Simulation summary

| Crystal | Space group | System | Theory | Remark | Result |
|---|---|---|---|---|---|
| a-InGaZnO (In:Ga:Zn = 3:1:2) | - | Ga atom (bonded to 4 O; 3.06 Å from the defect) at interstitial H (charge +1; as a hydroxyl; nearest metals Zn at 2.3 Å, Zn at 2.5 Å, Zn at 2.8 Å, Ga at 3.1 Å and Zn at 3.1 Å) | r2SCAN meta-GGA | not checked against measurements; a learned potential made the glass; without the cell's charged background, about 0.2 eV higher per unit of positive charge; with the core hole its sign may differ | initial-state Ga 1s binding-energy shift (relative to its element's mean in the defect-free film) 0.03 eV; initial-state Ga 1s binding-energy shift (relative to the same atom without the defect) 0.02 eV |
| hexagonal lanthanum(III) oxide | P-3m1 | substitutional Hf on the La site next to substitutional Sr on the La site, lowest-energy configuration for each charge state | HSE06 hybrid DFT | not checked against measurements | change in formation energy at a hydrostatic volume change of -1.5% (charge 0) -3 meV; change in formation energy at a hydrostatic volume change of +1.5% (charge 0) -20 meV; change in formation energy at -2% biaxial strain in the (001) plane (charge 0) -279 meV; change in formation energy at +2% biaxial strain in the (001) plane (charge 0) 131 meV; change in formation energy at -1% strain under uniaxial stress along [100] in the most favourable orientation (charge 0) -43 meV; change in formation energy at +1% strain under uniaxial stress along [100] in the most favourable orientation (charge 0) 0 meV |
| wurtzite Al0.67Sc0.33N(0001) capacitor with short-circuited Mo(110) electrodes | - | 8 cation planes thick, ordered alloy with zigzag chains of the rarer cation, bcc Mo strained to fit the film, abrupt single-domain model, with Hf in place of all the outermost cations at its top interface, polarized toward the top interface | TASK on r²SCAN+rVV10 geometries | not checked against measurements | out-of-plane electric field in the film (negative if it opposes the polarization) 1.1 MV/cm |
| amorphous Si44O66 (SiOₓ, x = 1.5) | - | one N2 molecule | PBE0-D3(BJ) on r²SCAN+rVV10 geometries | not checked against measurements; the glass is a bond-switching model; in some cells a lower site may be missing | solution energy at the lowest site (from the free gas, negative if bound, median over 5 cells) -0.27 eV |